Compound; Space group; Case; Theory; Result
MnSiF₆; R-3, #148; -; DFT (r2SCAN); formation energy from the elements -3.25 eV atom⁻¹
ordered In₀.₂Ga₀.₄Al₀.₄Sb; C2, #5; -; DFT (r2SCAN); "theoretical density 5.04 g/cc; formation energy with respect to competing phases 6 meV/atom; cohesive energy Ec 3.04 eV atom⁻¹"
HfMgRb₂S₄; C2, #5; -; HSEsol; "computed smallest direct gap 4.06 eV; theoretical density 3.34 g/cc; formation energy with respect to competing phases 109 meV/atom"
WTbB₄; Cmmm, #65; -; DFT-PBE; bulk modulus K 223 GPa
KH₄Cl₅; I4₁/a, #88; -; r2SCAN+rVV10; formation energy from the elements -0.96 eV atom⁻¹
Cu₂RbP; R-3m, #166; -; hybrid DFT (HSE06); formation energy from the elements -0.29 eV atom⁻¹
W₂HfO₈; P-3m1, #164; -; hybrid DFT (HSE06); computed bandgap energy 5.31 eV
TiLiRbF₆; P-1, #2; without spin polarization; r2SCAN+U; theoretical density 2.80 g/cc
CsAlI4; I41/a; -; HSEsol; average volume per atom 47.7 Å3/atom
MnI2·4H2O; P4/m; -; r2SCAN with spin-orbit coupling, self-consistent; "MAE per unit volume K in r2SCAN with self-consistent spin-orbit coupling -0.60 MJ/m³; MAE per magnetic atom (r2SCAN, self-consistent) -0.808 meV"
AgPSe₃; C2/m, #12; -; r2SCAN+rVV10; relative mass loss Δm/m0 for the first Se removal step 15.8 %
ordered Ba₂NI₀.₂Br₀.₈; R-3m, #166; -; hybrid DFT (HSE06); computed bandgap energy 1.91 eV
BiLuCl₆; Amm2, #38; -; G0W0@r2SCAN (with r2SCAN's spin-orbit coupling added); "computed G0W0+SOC direct band gap 4.26 eV; computed energy difference between the lowest direct and fundamental quasiparticle gaps (G₀W₀ including spin–orbit coupling) 0.19 eV"
Ru₂TiSc; Fm-3m, #225; -; DFT (r2SCAN); "modulus of elasticity in shear 84.2 GPa; Young's modulus 220 GPa"
BePt₆Ni; Fm-3m, #225; -; DFT (r2SCAN); computed bandgap energy 0.00 eV
Ru₄MnTi₂Sc; I4₁/amd, #141; -; DFT (r2SCAN); "theoretical density 8.53 g/cc; formation energy with respect to competing phases 35 meV/atom; cohesive energy Ec 5.80 eV atom⁻¹; total DOS at the Fermi energy 0.60 per eV per atom"